Calculated properties

## zinc-blende ZnS, lead dopant on a zinc site, ground-state structure at each charge state q
DD-r²SCAN results
remark: not checked against measurements
relaxation volume in charge state +1 with the Fermi level at the valence band maximum: 22.0 Å3
relaxation volume in charge state +1 with the Fermi level at the conduction band minimum: 31.8 Å3
linear strain dependence of the formation energy under in-plane biaxial tension on (001), defect charge +1, Fermi level pinned at the valence band edge: -88 meV/%
first derivative of the defect formation energy with respect to tensile strain, [110] uniaxial stress, q = +1, Fermi level pinned at the top of the valence band: -45 meV/%

## interstitially incorporated H close to where the Al<sub>2</sub>O<sub>3</sub> film meets the 4H-SiC(0001) substrate, d = 4.6 Å into a-Al<sub>2</sub>O<sub>3</sub>, interface 2 (4H-SiC C face, (000-1)), 1O bonded at charge +1, 1O bonded at charge -1
HSE results
remark: one site in one model
net spin polarization N↑ − N↓ in charge state +1: 0.00 μ_B
distance from the H atom to its nearest bonded neighbor, O, in the +1 charge state: 0.964 Å
IAO charge of the H atom, charge state +1: 0.38 e

## gas-phase dissociative ionization e⁻ + Pt(CO)3(CNMe) → Pt(CO)2(CNMe) + CO⁺ + 2 e⁻, CNMe: methyl isocyanide
r²SCAN-D4//ωB97X-D3(BJ) results
remark: not checked against measurements
thermodynamic threshold energy at 0 K: 14.66 eV

## single-layer TiOI<sub>2</sub> with the NbOI<sub>2</sub>-type structure, relaxed from a polar initial structure
DFT-LDA results
remark: not checked against measurements; rough, as the gap is nearly or fully closed
valence band edge referenced to the upper vacuum level: -5.224 eV
E<sub>CBM</sub> − E<sub>vac</sub> (top side): -5.306 eV

## gaseous MoMe3, name: trimethylmolybdenum
binary-encounter-Bethe (BEB) theory on G0W0 levels//ωB97X-D3(BJ) results
remark: not checked against measurements
peak total electron-impact ionisation cross-section: 17.2 Å²
electron energy at the ionization cross section maximum: 67 eV

## HfN/Al<sub>0.75</sub>Y<sub>0.25</sub>N/HfN stack in short circuit ((0001)-oriented wurtzite film, N-terminated (111) electrodes), t<sub>FE</sub> = 8 cation layers, ordered alloy (minority-cation zigzag chains), B1-HfN strained to match the FE, single domain, abrupt electrode/FE interfaces
r²SCAN+rVV10 results
remark: not checked against measurements
min. principal electrode strain for lattice matching to the film (tensile > 0): 0.8 %
maximum principal strain of the electrode matched to the film (tensile positive): 4.8 %

## ZnEt2 adsorbed on fluorinated α-Al2O3(0001), with 5.1 terminal F and 5.1 bridging F per nm², 0.73 intact molecules per nm²
r²SCAN+rVV10 results
remark: at best metastable, as a reacted form is lower in r2SCAN+rVV10; a bond of the surface opens
adsorbate charge state from Bader charge analysis (net charge, electron gain negative): 0.13 e
vacuum level shift upon adsorption: -1.46 eV

## α-cristobalite SiO<sub>2</sub>(101) surface with 4.9 single silanol groups per nm², N atom (in C2H7NSSb; bonded to 2 C and Sb; accepting an H bond from O) of the adsorbed product of the step O-Sb(NMe2)2* + H2S → O-Sb(NMe2)(SH)* + HNMe2 (earlier: Sb(NMe2)3 binds at O-H and loses NMe2 as HNMe2), surface coverage 0.61 nm⁻²
r²SCAN ΔSCF on r²SCAN+rVV10 geometries results
remark: not checked against measurements; the product may have lower forms; less sure, as electrons probably drifted into a level that the hole pulls down
core-level N 1s binding-energy shift (relative to N bonded to 2 C and Sb in gaseous Sb(NMe2)3): 1.03 eV
final-state (screening) part of the N 1s shift (relative to N bonded to 2 C and Sb in gaseous Sb(NMe2)3): -0.51 eV

## bulk MnCl<sub>2</sub> crystal (R-3m), etch reaction MnCl2(s) + NH3(g) → MnCl(NH2)(g) + HCl(g)
rev-vdW-DF2//r²SCAN+rVV10 results
remark: only r2SCAN+rVV10 has a lab check's verdict
overall ΔE per removed atom: 3.10 eV

## Si3N4 on the polar faces of Al0.25Ga0.75N, Si atom (bonded to 3 N at 1.76 to 1.86 Å and 1 Si at 2.48 Å; 1.8 Å from the defect's centre; 4.7 Å into the amorphous Si3N4 from the interface at the metal face (0001) of Al0.25Ga0.75N) at an N vacancy (charge -1; 5.3 Å into the amorphous Si3N4 from the interface at the N face (000-1) of Al0.25Ga0.75N) in a stack
HSE06 ΔSCF results
remark: atoms' shifts narrowly missed their lab check; one small model of the interface; the frozen core made Si's shifts 12% too large in test molecules
ΔE<sub>B</sub>(Si 2p) relative to the same atom in the defect-free system: -2.11 eV

## 4H-SiC, complex formed by an arsenic dopant on a silicon site and a vanadium dopant on a silicon site, on a hexagonal Si lattice site and a quasi-cubic Si lattice site, respectively, total spin moment 0 μB in the +2 charge state and 1 μB in the +1 charge state
DD-r²SCAN + one-dimensional multiphonon theory with HSE06 coupling results
remark: the pair isn't bound at some charges; other routes probably dominate; such values missed their lab check badly, and real capture can be far faster
direct NMP hole capture cross section, 300 K, charge state +1: 1e-20 cm²

## pristine (110) facet of Ta, ordered monolayer of the alcohol C10H5F17O (R-OH → RO* + ½ H2, R = 1H,1H,2H,2H-perfluorodecyl), coverage 3.26 molecules nm⁻², 1 per surface cell
rev-vdW-DF2 results
remark: this kind of calculation missed its lab check; such changes were mostly too negative
work-function modification Δϕ due to the coating: -0.01 eV